Simulation summary

trigonal LaHf6N9 (P-31m) was studied in hybrid DFT (HSE06), where its electronic band gap at the HSE06 level equals 2.56 eV.